DFT results

compound  case  functional  remark  log10 of the ratio of the uptake rate on Ru(0001) to that on ZrO₂ at 150 °C  log10 of the ratio of the uptake rate on Ru(0001) to that on ZrO₂ at 250 °C
adsorbate-free Ru(0001) paired with hydroxylated monoclinic-phase ZrO₂(1̄11) bearing 4.5 bridging OH per square nanometre  initial uptake of bis(ethylcyclopentadienyl)ruthenium after the inhibitor butylphosphonic acid (100 Pa; a full layer wherever it stays), precursor at 10 Pa  transition-state theory on rev-vdW-DF2//r²SCAN+rVV10 (no better than guessing on published processes)  this method missed its lab check on sticking probabilities; first steps on ideal surfaces, not a film's selectivity; this approach missed its lab check on selectivity; uptake on Ru(0001) may be too low; uptake on ZrO2 may be too low  -51.1  -41.3